{"formula": "Tl4MnF7", "sg": "I-4m2", "xc": "r2SCAN", "maximum local spin moment [μB]": 3.780}
{"formula": "FeF₂", "sg": "P4₂/mnm, No. 136", "xc": "HSE06", "maximum local spin moment [μB]": 3.722, "observed": "ordered moment = 4 μB (for Fe, 23 K)"}